With scalar-relativistic LDA, we obtain for an isolated neutral Zn–Sb atom pair (zero of energy at infinitely separated atoms, lowest electronic state obtained) (remark: not checked against measurements) a potential energy of interaction with the atoms 2.2 Å apart of -0.337 eV, a potential energy of interaction with the atoms 2.4 Å apart of -0.569 eV and a potential energy of interaction with the atoms 2.6 Å apart of -0.605 eV.
With r²SCAN, we obtain for the polar Pca2₁ phase of Hf0.5Zr0.5O2 with 6.25 cat.% Gd and 6.25 cat.% Ta (zero external stress, single Hf14Zr14Gd2Ta2O64 SQS cell, concerted ferroelectric switching via tetragonal geometry) (remark: not checked against measurements) a relative energy of the reversed state (initial state = 0, dopants not redistributed) of -4.8 meV per formula unit and a half the switched polarization along c of 50.9 μC/cm².
Calculations on an O atom (bonded to 1 In and 3 Zn at 1.93 to 2.25 Å) in amorphous In-Ga-Zn oxide (In:Ga:Zn = 4:2:3) (defect-free, quenched sample 6) with LAK on r2SCAN geometries (remark: such values missed their lab check; a learned potential made the glass; the sign means little, as η is near 1) yield a ¹⁷O quadrupole coupling constant (C_Q) of 2.08 MHz.
Calculations on an O atom (bonded to 1 In and 2 Zn at 1.91 to 2.04 Å) in amorphous In-Ga-Zn-O (In:Ga:Zn = 1:1:2) (quenched sample no. 2, free of defects) with r²SCAN (remark: such values missed their lab check; a learned potential made the glass) yield a ¹⁷O quadrupole coupling constant (C_Q) of -2.50 MHz and a quadrupole asymmetry parameter η of 0.72.